## CrB-type zirconium monosilicide(001) slab, 5.7 Å thin film
DFT (LDA) results
remark: doubtful
N(E) within ~0.2 eV of EF: 0.283 states/eV per atom